formula; space group; system; theory; result
Cr6 In1 P1; Pm-3, No. 200; -; r2SCAN; "D_calc 7.713 g/cm³; a-axis lattice constant 4.619 Å"
Au2 K2 Te4 Zr1; P2, No. 3; C222 site ordering, fraction of unlike pairs = 50%; PBEsol; "D_calc 6.357 g/cm³; avg. NN distance rNN 2.945 Å"
K2Al2S3Te; C2; -; HSE06; "D_calc 2.609 g/cm³; avg. NN distance rNN 2.507 Å; a-axis lattice constant 11.24 Å; unit cell dimension b 6.868 Å; length of lattice vector c 7.175 Å; angle β between the conventional lattice vectors a and c 125.1 deg"
Ag4AlGa3Se8; C2; -; HSE06; "D_calc 5.397 g/cm³; avg. NN distance rNN 2.476 Å; a-axis lattice constant 8.513 Å; unit cell dimension b 11.03 Å; length of lattice vector c 8.516 Å; angle β between the conventional lattice vectors a and c 90.00 deg"
Al1 Co2 Ge1 Mn2 Ti2; P-4m2, No. 115; -; PBEsol; "D_calc 7.336 g/cm³; avg. NN distance rNN 2.491 Å; a-axis lattice constant 4.076 Å; length of lattice vector c 5.764 Å; average distance from the Co site to its 8 nearest neighbors 2.496 Å"
KAlSTe; I212121; -; PBEsol; "D_calc 3.100 g/cm³; avg. NN distance rNN 2.596 Å; a-axis lattice constant 6.944 Å; unit cell dimension b 7.443 Å; length of lattice vector c 9.360 Å; average distance from the K site to its 4 nearest neighbors 3.291 Å"
La6 Pb2 Si1; Amm2, No. 38; -; r2SCAN; "D_calc 7.224 g/cm³; avg. NN distance rNN 3.169 Å; a-axis lattice constant 4.513 Å; unit cell dimension b 14.83 Å; length of lattice vector c 8.764 Å; average distance from the Si site to its 8 nearest neighbors 3.148 Å"
K2CP2; C2/m; -; HSE06; "D_calc 1.701 g/cm³; avg. NN distance rNN 2.191 Å; a-axis lattice constant 6.889 Å; unit cell dimension b 6.745 Å; length of lattice vector c 6.694 Å; angle β between the conventional lattice vectors a and c 107.2 deg"